Computed values

[rev-vdW-DF2] CH3CNC* decomposition to CH3C* + CN* on an Ni-terminated δ-Ni2Si(100) slab with axes labelled so that b < a < c: N-C distance in the transition state (breaking bond) = 1.93 Å, magnitude of the transition state's imaginary frequency (rigid slab) = 386 cm-1, net Bader charge on the adsorbate in the transition state = -1.19 e, zero-point correction to the forward barrier = -0.05 eV